First-principles data

tetragonal ordered Ga0.8In0.2As (space group I-4m2)
functional: PET-OMAD-S (machine-learned potential)
formation energy: -0.3 eV/atom

trigonal AlGeSb (space group P-3m1), lattice fixed to that of GaGeSb
functional: r²SCAN
density of states within about 0.2 eV of the Fermi level: 0.055 states/eV per atom

tetragonal AlIr2ZrCa (space group I-4m2)
functional: SOGGA11
volume: 21 Å³/atom

orthorhombic AlRuTa (space group Imma)
functional: r²SCAN
density: 11.26 g/cm³
mean distance to the nearest neighbour: 2.635 Å
lattice constant a: 5.073 Å
lattice constant b: 5.161 Å
lattice constant c: 6.959 Å
mean distance from the Ru site to its 6 nearest neighbours: 2.534 Å

rhombohedral GaS (space group R-3m), uniaxial ε_[0001] = -1.5%, ε⊥ = 0
functional: rev-vdW-DF2
energy relative to the unstrained cell: 0.914 meV/atom
uniaxial stress, positive in tension: -0.666 GPa

tetragonal CuLi2 (space group I4/mmm), lattice fixed to that of Ag2Cu
functional: SevenNet-l3i5 (machine-learned potential)
remark: without LO-TO splitting
highest zone-center phonon frequency: 254 cm-1

SiSTe (space group R-3m)
functional: rVV10
lowest optical phonon at the zone centre (negative if imaginary): 23.47 cm⁻¹

InTaF6 (space group R-3)
functional: GGA-PBEsol
static dielectric constant: 9